C18H10Cl2 in P-1, at 4 GPa
functional: rev-vdW-DF2
m<sub>h</sub>* (harmonic average over directions): 1.940 m₀

ordered AlAs<sub>0.75</sub>Sb<sub>0.25</sub> in I2<sub>1</sub>2<sub>1</sub>2<sub>1</sub>
functional: PBEsol
m<sub>h</sub>* (harmonic average over directions): 0.215 m₀
isotropic shear modulus μ (Hill approximation): 36.03 GPa
isotropic Young's modulus in the Voigt–Reuss–Hill (VRH) scheme: 91.56 GPa
highest Γ-point phonon frequency of the simulation cell: 371.4 cm⁻¹
median optical transition energy: 3.976 eV
energy relative to the P-4m2 ordering: -3.668 meV atom⁻¹

CuKRb<sub>2</sub>Cs<sub>2</sub>Sb<sub>2</sub> in R-3m, +1% isotropic strain within the (10-10) plane
functional: PBEsol
remark: doubtful
m<sub>h</sub>* (harmonic average over directions): 1.366 m₀

MoCl<sub>6</sub> in P-31m, at p = 0.5 GPa
functional: TASK
m<sub>h</sub>* (harmonic average over directions): 2.330 m₀

Ag<sub>2</sub>SrGeS<sub>3</sub>Se in P2
functional: r2SCAN
m<sub>h</sub>* (harmonic average over directions): 0.423 m₀
energy relative to the P1 ordering: 1.277 meV atom⁻¹

AlSbSe in P2<sub>1</sub>/m
functional: r2SCAN+D3(BJ)
m<sub>h</sub>* (harmonic average over directions): 0.968 m₀

orthorhombic TiBaO<sub>3</sub>, strained +3.6% in shear between [001] and [010]
functional: HISS+SOC
remark: doubtful
m<sub>h</sub>* (harmonic average over directions): 1.169 m₀

C<sub>10</sub>H<sub>8</sub>I<sub>2</sub>N<sub>2</sub>Ni in C2/c
functional: r2SCAN+rVV10
remark: doubtful
m<sub>h</sub>* (harmonic average over directions): 4.448 m₀

Al<sub>4</sub>CoMgO<sub>8</sub> in F-43m
functional: revTPSS
m<sub>h</sub>* (harmonic average over directions): 4.014 m₀
highest spin moment of any atom: 2.558 Bohr magnetons

C2ClNO in P-1, at 1 GPa
functional: HSE06+D3
remark: doubtful
m<sub>h</sub>* (harmonic average over directions): 4.564 m₀

C8H8N2O2 in C2/c, at 4.5 GPa
functional: BLYP+D3(BJ)
remark: doubtful
m<sub>h</sub>* (harmonic average over directions): 2.311 m₀

PbRbIBr<sub>2</sub> in Cmc2<sub>1</sub>
functional: PBEsol
remark: doubtful
m<sub>h</sub>* (harmonic average over directions): 0.694 m₀

ordered W<sub>0.5</sub>Mo<sub>0.5</sub>O<sub>3</sub> in R3m, -0.5% isotropic strain within the (0001) plane
functional: vdW-DF-C09
m<sub>h</sub>* (harmonic average over directions): 1.580 m₀

In<sub>2</sub>B<sub>3</sub>N<sub>5</sub> in I-4m2
functional: r2SCAN
remark: doubtful
m<sub>h</sub>* (harmonic average over directions): 0.506 m₀

PtSrTeO<sub>6</sub> in P312
functional: PBEsol
m<sub>h</sub>* (harmonic average over directions): 2.858 m₀

orpiment (As<sub>2</sub>S<sub>3</sub>), +2% isotropic strain within the (010) plane
functional: r2SCAN+D3(BJ)
m<sub>h</sub>* (harmonic average over directions): 1.200 m₀
strain energy E<sub>s</sub>: 4.508 meV atom⁻¹
mean biaxial stress (tension positive): 1.559 GPa

Cd3Mg3S2Te4 in P3m1
functional: LDA
m<sub>h</sub>* (harmonic average over directions): 0.303 m₀

TlSbF6 in R-3, on the lattice of TlUF6
functional: PBEsol+SOC
m<sub>h</sub>* (harmonic average over directions): 2.816 m₀

CO2 in Pa-3
functional: rVV10
remark: doubtful
m<sub>h</sub>* (harmonic average over directions): 4.245 m₀

ordered Al<sub>0.5</sub>Ga<sub>0.5</sub>Te in Cm
functional: LDA
m<sub>h</sub>* (harmonic average over directions): 0.267 m₀

BiCd<sub>2</sub>PSe<sub>6</sub> in Cmc2<sub>1</sub>
functional: LDA
remark: doubtful
m<sub>h</sub>* (harmonic average over directions): 0.533 m₀

VSrSbO<sub>6</sub> in P-1, 67% unlike-species pairs, P-1 ordering
functional: PBEsol
remark: doubtful
m<sub>h</sub>* (harmonic average over directions): 2.148 m₀

Zn<sub>2</sub>Cd<sub>5</sub>Se<sub>7</sub> in R3m
functional: AM05
m<sub>h</sub>* (harmonic average over directions): 0.220 m₀

ordered Ba<sub>0.5</sub>Sr<sub>0.5</sub>Cl<sub>2</sub> in P4/mmm, +2.4% isotropic strain within the (110) plane
functional: PBEsol
m<sub>h</sub>* (harmonic average over directions): 1.053 m₀
strain energy E<sub>s</sub>: 7.167 meV atom⁻¹
mean biaxial stress (tension positive): 1.610 GPa